Computed values

At the RPBE//rev-vdW-DF2 level, SiHBr$_{2}$/t-WSi$_{2}$(112) (Si-terminated) (remark: the same calculation in rev-vdW-DF2 missed its lab check; some starts fell apart, so it may be short-lived) shows a formation energy referenced to gas-phase HBr, SiH$_{4}$ and H$_{2}$ of -1.93 eV. At the r2SCAN meta-GGA level, the (Sn$_{\mathrm{Si}}$–O$_{\mathrm{i}}$) defect complex in quartz (silicon dioxide) (P3$_{2}$21, No. 154) (charge 0, atom: O with 1 O at 1.52 Å, 1 Si at 1.66 Å and 1 Sn at 2.39 Å, bonded to the defect's own O) shows a ground-state Bader charge of O of -0.86 e and a change in O Bader charge relative to the perfect crystal of 0.76 e. According to LAK on r2SCAN geometries, an O atom (bonded to 2 In and 1 Ga; 2.97 Å from the defect) at interstitial H (charge -1; as a hydroxyl; nearest metals Zn at 2.6 Å, In at 2.8 Å, Ga at 2.9 Å, Ga at 2.9 Å and In at 3.1 Å) in low-density amorphous InGaZnO$_{4}$ (5.53 g/cm³) (remark: such values missed their lab check; a learned potential made the glass; it may ionize in a larger cell; metals trap two of the electrons, and in HSE06 such forms are almost never as stable as charge +1) has a ¹⁷O quadrupole coupling constant (C_Q) of 4.46 MHz. According to r2SCAN meta-GGA, an O atom (bonded to 4 In; 2.75 Å from the defect) at interstitial H (charge -1; as H on metal; nearest metals In at 1.8 Å, In at 1.9 Å, In at 2.8 Å, In at 2.9 Å and In at 3.5 Å) in amorphous In2O3 (remark: not checked against measurements; a learned potential made the glass; usually not the lowest form at this charge; without the cell's charged background, about 0.2 eV higher per unit of positive charge; with the core hole its sign may differ) has a ΔE$_{B}$(O 1s, initial state) with respect to the pristine-film O average of 0.64 eV and an initial-state O 1s core-level binding energy shift relative to the same atom in the defect-free structure of 0.31 eV. According to RPBE//r2SCAN+rVV10, the removal of one surface atom as TiBr4(g) on Br-substituted rutile TiO$_{2}$(110) (initially bare, 3.5 O/nm² replaced, 2 Br per O) (simulation cell with a 1.15 nm² cross-section parallel to the surface) (remark: not checked against measurements; an upper bound; sensitive to the slab's thickness) has an energy required for removal at the least strongly held site found, any ligands being taken from the surface of -1.35 eV. According to DFT-LDA, monoclinic P21/c ZrO$_{2}$ with 6.25% cation-site Al doping and 1.56% of O sites vacant for charge compensation (0 GPa, Zr$_{30}$Al$_{2}$O$_{63}$ quasirandom supercell, single configuration) (remark: not checked against measurements) has a minimum pseudocubic lattice parameter of 5.084 Å, an intermediate pseudocubic lattice constant of 5.136 Å and a longest cell edge in the pseudocubic setting of 5.245 Å. At the RPBE ΔSCF on r2SCAN+rVV10 geometries level, an N atom (bonded to C and N, and to Ru of the surface) of intact adsorbed 1,2,4-triazole on Ru(0001), with a quarter layer of O in hcp hollows (2×2) (coverage 0.99 per nm²) (remark: its lab check passed, but had no case like this) shows a N 1s core-electron binding energy (CEBE) from E$_{F}$ on a scale anchored to one measured line of 400.03 eV. At the B2GP-PLYP-D3(BJ)//ωB97X-D3(BJ) level, the reaction MoOBr(g) + e⁻ → MoO⁺(g) + Br(g) + 2e⁻ (remark: not checked against measurements; a ground state's spin is unsure) shows a 0 K thermochemical threshold energy of 11.60 eV. According to PBEsol on r2SCAN+rVV10 geometries, a shorted capacitor of wurtzite Al0.67Sc0.33N (0001) on Pt(111) and under Ti-ended TiN(111) (8 cation planes thick, ordered alloy with zigzag chains of the rarer cation, fcc Pt and rock-salt TiN strained to fit the film, abrupt single-domain model, polarized toward the top interface) (remark: not checked against measurements; the top electrode is strained by up to 5.6%) has an electric field in the film perpendicular to the interfaces (positive in the polarisation direction) of -0.8 MV/cm. At the CCSD(T)//ωB97X-D3(BJ) level, the gas-phase dissociative ionization e⁻ + GeMe(NMe2) → Ge(NMe2)⁺ + CH3 + 2 e⁻ (remark: not checked against measurements) shows a 0 K thermochemical threshold energy of 9.16 eV. At the DFT-LDA level, polar orthorhombic (Pca21) HfO2 with Co on 6.25% of the cation sites and compensating vacancies on 3.12% of the O sites (stress-free, one quasi-random Hf30Co2O62 cell, uniform polarization reversal through the tetragonal structure) (remark: the same calculation in r2SCAN+rVV10 missed its lab check; real films switch at far lower fields) shows an E$_{c}$ (intrinsic, max. path slope, forward) of 12.5 MV/cm and an intrinsic coercive field from max. dE/dP along the path, backward switching of 9.5 MV/cm. At the r2SCAN meta-GGA level, an In atom (bonded to 5 O at 2.10 to 2.24 Å) in amorphous InGaZnO_x (In/Ga/Zn molar ratio 3/2/1) (defect-free, melt-quenched sample 2) (remark: such values missed their lab check, which had only other elements; a learned potential made the glass) shows a ¹¹⁵In C_Q of 230 MHz and an asymmetry parameter of the nuclear quadrupole interaction of 0.37.